With PET-MAD-S 1.6+D3(BJ) (machine-learned potential), we obtain for Ir4SeS3F4 (space group #160) a B0 of 48 GPa.
With BLYP, we obtain for HfSeH2 (space group #160) (remark: doubtful) a mean high-frequency relative permittivity of 14.40 and a directionally averaged long-wavelength refractive index of 3.795.
Calculations on Rh2NbTa5 (space group #115) with r²SCAN-L yield a cell volume per atom of 17.2 A^3/atom.
With GAM, we obtain for SrSc2Te4 (space group P2/m) a B0 of 29 GPa.